When gaseous SiHMe3 (name: trimethylsilane) is calculated with r2SCAN-D4//ωB97X-D3(BJ) (remark: not checked against measurements), the vertical IE is 10.28 eV and the adiabatic ionization energy (AIE) is 9.39 eV.